Simulation summary

reaction Mo(cyclo[CCHCHCHCHCH])* → Mo* + cyclo[CCHCHCHCHCH]* on Si-terminated tetragonal MoSi2(112) by harmonic transition-state theory on r²SCAN+rVV10//rev-vdW-DF2 (remark: the same calculation in rev-vdW-DF2 missed its lab check on barriers; DFT didn't follow the whole path) => log10 of the forward rate constant in s⁻¹ (200 °C) -6.3, log10 of the forward rate constant in s⁻¹ (300 °C) -2.8, log10 of the forward rate constant in s⁻¹ (400 °C) -0.4, log10 of the backward rate constant in s⁻¹ (300 °C, per site at unit coverages) 10.2
AlHF(a) → AlH(a) + F(a) on the Mo(110) facet by harmonic transition-state theory on r²SCAN+rVV10//rev-vdW-DF2 (remark: the same calculation in rev-vdW-DF2 missed its lab check on barriers) => log10 of the forward rate constant in s⁻¹ (200 °C) 0.7, log10 of the forward rate constant in s⁻¹ (300 °C) 2.8, log10 of the forward rate constant in s⁻¹ (400 °C) 4.2, log10 of the backward rate constant in s⁻¹ (300 °C, per site at unit coverages) 8.7
surface reaction HF(ads) → F(ads) + H(ads) on Al/Co-terminated CoAl(110) by harmonic transition-state theory on optB88-vdW//rev-vdW-DF2 (remark: the same calculation in rev-vdW-DF2 missed its lab check on barriers) => log10 of the forward rate constant in s⁻¹ (200 °C) 11.4, log10 of the forward rate constant in s⁻¹ (300 °C) 11.4, log10 of the forward rate constant in s⁻¹ (400 °C) 11.5, log10 of the backward rate constant in s⁻¹ (300 °C, per site at unit coverages) 0.0, log10 of the reaction probability per collision from the gas (300 °C) -0.4
the reaction TaCp2* → Ta(Cp)* + (Cp)* on Si-terminated TaSi2(10-12) by harmonic transition-state theory on r²SCAN+rVV10//rev-vdW-DF2 (remark: the same calculation in rev-vdW-DF2 missed its lab check on barriers; the surface itself rearranges; the barrier may be far too high, as the path may not begin at the reactant's lowest pose) => log10 of the forward rate constant in s⁻¹ (200 °C) 10.7, log10 of the forward rate constant in s⁻¹ (300 °C) 11.1, log10 of the forward rate constant in s⁻¹ (400 °C) 11.3, log10 of the backward rate constant in s⁻¹ (300 °C, per site at unit coverages) -0.3
the reaction CH3NH* → CH2NH* + H* on Ni-terminated δ-Ni2Si(100) (axes b < a < c) by harmonic transition-state theory on optB88-vdW//rev-vdW-DF2 (remark: the same calculation in rev-vdW-DF2 missed its lab check on barriers) => log10 of the forward rate constant in s⁻¹ (200 °C) 3.1, log10 of the forward rate constant in s⁻¹ (300 °C) 4.8, log10 of the forward rate constant in s⁻¹ (400 °C) 6.0, log10 of the backward rate constant in s⁻¹ (300 °C, per site at unit coverages) 9.2
dissociation of adsorbed AlF$_2$ into AlF* and F* on Al-terminated Al$_3$Ti(110) by harmonic transition-state theory on optB88-vdW//rev-vdW-DF2 (remark: the same calculation in rev-vdW-DF2 missed its lab check on barriers) => log10 of the forward rate constant in s⁻¹ (200 °C) 6.8, log10 of the forward rate constant in s⁻¹ (300 °C) 7.9, log10 of the forward rate constant in s⁻¹ (400 °C) 8.7, log10 of the backward rate constant in s⁻¹ (300 °C, per site at unit coverages) 12.2
the reaction CHCCCH* → CHCCC* + H* on Ru(10-15) by harmonic transition-state theory on RPBE//rev-vdW-DF2 => log10 of the forward rate constant in s⁻¹ (200 °C) 5.7, log10 of the forward rate constant in s⁻¹ (300 °C) 7.1, log10 of the forward rate constant in s⁻¹ (400 °C) 8.1, log10 of the backward rate constant in s⁻¹ (300 °C, per site at unit coverages) 5.9, log10 of the reaction probability per collision from the gas (300 °C) 0.0
surface reaction CoCl$_2$* + H* ⟶ CoCl* + HCl* on the Co/Si-terminated CoSi$_2$(110) slab by harmonic transition-state theory on r²SCAN+rVV10//rev-vdW-DF2 (remark: the same calculation in rev-vdW-DF2 missed its lab check on barriers) => log10 of the forward rate constant in s⁻¹ (200 °C, per site at unit coverages) -2.6, log10 of the forward rate constant in s⁻¹ (300 °C, per site at unit coverages) 0.5, log10 of the forward rate constant in s⁻¹ (400 °C, per site at unit coverages) 2.8, log10 of the backward rate constant in s⁻¹ (300 °C, per site at unit coverages) 1.3
Al(C$_2$H$_5$)I* → Al(C$_2$H$_5$)* + I* on the Al-terminated θ-CuAl$_2$(001) surface by harmonic transition-state theory on r²SCAN+rVV10//rev-vdW-DF2 (remark: the same calculation in rev-vdW-DF2 missed its lab check on barriers; the saddle has no imaginary mode on a rigid slab) => log10 of the forward rate constant in s⁻¹ (200 °C) 8.2, log10 of the forward rate constant in s⁻¹ (300 °C) 8.9, log10 of the forward rate constant in s⁻¹ (400 °C) 9.5, log10 of the backward rate constant in s⁻¹ (300 °C, per site at unit coverages) 8.3
the reaction CH3F* → CH3* + F* on Mo/N-terminated β-Mo2N(001) by harmonic transition-state theory on rev-vdW-DF2 (remark: this method missed its lab check on barriers) => log10 of the forward rate constant in s⁻¹ (200 °C) 5.5, log10 of the forward rate constant in s⁻¹ (300 °C) 6.5, log10 of the forward rate constant in s⁻¹ (400 °C) 7.3, log10 of the backward rate constant in s⁻¹ (300 °C, per site at unit coverages) -9.9, log10 of the reaction probability per collision from the gas (300 °C) -4.7
the reaction SiH2N(C(CH3)(NCH3))(CH3)* → SiHN(C(CH3)(NCH3))(CH3)* + H* on Si-terminated MnP-type RhSi(011) (axes b < a < c) by harmonic transition-state theory on rev-vdW-DF2 (remark: this method missed its lab check on barriers) => log10 of the forward rate constant in s⁻¹ (200 °C) 10.6, log10 of the forward rate constant in s⁻¹ (300 °C) 11.0, log10 of the forward rate constant in s⁻¹ (400 °C) 11.4, log10 of the backward rate constant in s⁻¹ (300 °C, per site at unit coverages) 9.9
the reaction Cu(Me-amd)* → Cu(CH3NC(CH3)NCH2)* + H* on Cu(111), Me-amd: N,N'-dimethylacetamidinate by harmonic transition-state theory on rev-vdW-DF2 (remark: this method missed its lab check on barriers) => log10 of the forward rate constant in s⁻¹ (200 °C) 4.5, log10 of the forward rate constant in s⁻¹ (300 °C) 6.0, log10 of the forward rate constant in s⁻¹ (400 °C) 7.2, log10 of the backward rate constant in s⁻¹ (300 °C, per site at unit coverages) 9.6, log10 of the reaction probability per collision from the gas (300 °C) 0.0